[v2-sregTM] Mg₃IrAu₂ (No. 123), (101) slab, 15.0 Å thin film: theoretical band gap = 0.00 eV
[LDA] ZrNiGe (Pnma), (100) surface, 6.5 Å film: density of states N(E) averaged over approximately E_F ± 0.2 eV = 0.742 states/eV per atom
[vdW-DF] NaAg₂TlSe₂ (No. 164), Br atom occupying a Se lattice site, substituted fraction x = 1/18 (remark: doubtful: it includes the strain energy of another functional's geometry): substitution energy E_sub = -0.39 eV
[GGA-PBEsol] CoNi₃ (No. 123), (110) slab, 5.2 Å thin film: density of states N(E) averaged over approximately E_F ± 0.2 eV = 1.580 states/eV per atom, degree of spin polarisation around E_F = -75.71 %, largest atomic spin magnetic moment = 1.894 μB
[GGA-PBEsol] MnPd₂Ga, (100)-oriented slab, ~8 Å thick ({110} of the parent tetragonal lattice), outermost Ga replaced by Al: mean nearest-neighbour distance = 2.618 Å, vertical distance between the top and bottom atoms = 6.095 Å, separation between a replacement atom and the closest atom in the rest of the thin film = 2.580 Å
[HSE06] Ti₂Pd₃ (No. 12), Mg atom occupying a Pd lattice site (next to 7 Pd and 5 Ti), substituted fraction x = 1/18: substitution energy E_sub = 1.24 eV
[GGA-PBEsol] VCoPtPd (No. 119), (100) slab, 5.6 Å thin film (remark: doubtful): net magnetic moment μ = 0.03 Bohr magnetons per atom
[r²SCAN] HfRh6Sb (P4/mmm), Ag substituting for Rh (site 2 of 2), 1 in 24: lattice constant a = 5.543 Å, c = 3.953 Å, average nearest-neighbor distance at the 12-coordinate dopant site = 2.819 Å, atomic volume change ΔΩ/Ω_0 = 0.741 %
[AM05] IrCuAl₂ (No. 225), Pb atom occupying an Al lattice site, substituted fraction x = 1/16 (remark: doubtful: it includes the strain energy of another functional's geometry): substitution energy E_sub = 3.22 eV
[rev-vdW-DF2] ordered Hf₀.₇₅Ti₀.₂₅Se₂ (No. 166): cell volume per atom = 24.8 Å³/atom
[r²SCAN+D3(BJ)+SOC] BaCa₂Br₆ (No. 162), (112̄0) slab, 11.0 Å thin film: E_vac − E_VBM = 7.22 eV
[optB88-vdW] ZnFePO₅ (No. 2), neutral Fe vacancy defect (site 1 of 2), simulation box of 32 atoms: theoretical largest gap near E_F = 0.523 eV, theoretical ε(lowest unoccupied) − ε(highest occupied) = 0.523 eV
[MS0] TaMo₃Se₇Cl (No. 1), middle pair: density of states N(E) averaged over approximately E_F ± 0.4 eV = 0.448 states/eV per atom
[vdW-DF-cx] SrLaPSe (R3m), neutral P vacancy, 28-atom cell (remark: doubtful: the k-mesh, or the interpolation on it, may be too coarse): total spin magnetic moment of the cell = 0.500 μB
[BEEF-vdW] SrMgAu (No. 62), (010) slab, 4.5 Å thin film: work function φ = 2.59 eV
[HISS] KGaCr₂O₈ (No. 12), neutral O vacancy defect (site 1 of 3), simulation box of 36 atoms: theoretical ε(lowest unoccupied) − ε(highest occupied) = 2.838 eV, total spin magnetic moment of the cell = 2 μB
[r²SCAN] Ag₈In₃ (No. 12), (100) slab, 13.5 Å thin film: surface energy γ = 0.97 J/m^2
[TM] CaYRh2 (P4/mmm): density of states N(E) averaged over approximately E_F ± 0.2 eV = 0.368 states/eV per atom, average v_F = 7.584 10⁵ m/s
[r²SCAN] Li₂HgSiSe₄ (No. 121): CBM effective mass = 0.19 m_e
[rev-vdW-DF2] Mg2HfO4 (C2/m), (100) surface, 15.8 Å film: electron affinity = 2.59 eV
[MEAM (force field)] Co2Ni3 (C2/m): isotropic shear modulus μ (Hill approximation) = 89.61 GPa, Hill Young's modulus E_H = 233.7 GPa, highest Γ-point phonon frequency of the simulation cell = 309.0 cm⁻¹, ν (Hill average) = 0.304, longitudinal wave velocity of the polycrystalline aggregate = 5.990 km s⁻¹, transverse acoustic velocity v_T in polycrystalline form = 3.180 km s⁻¹ [measured: Co0.4Ni0.6 (alloy, Fm-3m): Young's modulus = 199.07 GPa (film, electrodeposited)]
[HSE06] ScIn4N5, (100) film, about 7 Å thick ({310} on the underlying cubic axes), with Al for the outermost In: electron affinity = 4.31 eV
[r²SCAN50] MgTi2O5 (C2/c), V substituting for Ti, 1 in 12: theoretical largest gap near E_F = 7.663 eV, theoretical ε(lowest unoccupied) − ε(highest occupied) = 7.663 eV, total spin magnetic moment of the cell = 1 μB, largest atomic spin magnetic moment = 0.834 μB [measured: undoped MgTi2O5 (pseudobrookite, Cmcm): band gap = 3.4 eV]
[GGA-PBEsol] ScHf4In5 (P4/mmm), neutral In-on-Sc antisite, 40-atom cell: density of states N(E) averaged over approximately E_F ± 0.4 eV = 0.629 states/eV per atom
[WC] ordered CdS₀.₈₇₅Se₀.₁₂₅ (No. 25), neutral Cd vacancy defect (site 5 of 6), pure-element reservoirs, 32-atom supercell (remark: doubtful: it includes the strain energy of another functional's geometry): defect formation energy = 3.68 eV
[HSEsol] Ag₇Al (No. 139): density of states N(E) averaged over approximately E_F ± 0.2 eV = 0.233 states/eV per atom
[PET-MAD-S 1.6 (machine-learned potential)] TlLaCu2Cl6 (R-3): bulk modulus B = 19 GPa
[LAK] ordered Sn₀.₂₅Ge₀.₅Si₀.₂₅S₂ (No. 3) (remark: doubtful): harmonic average of the effective mass of holes over crystal directions = 1.510 m_e
[HISS] EuGa4 (I4/mmm), (100) surface, 6.5 Å film: largest atomic spin magnetic moment = 7.032 μB
[GGA-PBEsol] NbNiCuAl (No. 216), (110) slab, 10.6 Å thin film: density of states N(E) averaged over approximately E_F ± 0.2 eV = 0.519 states/eV per atom
[MACE-MPA-0 (machine-learned potential)] MgCu₆Al (No. 187), neutral Mg-on-Cu antisite (site 1 of 2), pure-element reservoirs, 24-atom supercell: defect formation energy = 0.41 eV
[N12] CsRbPdH2 (Cmcm): cell volume per atom = 25.5 Å³/atom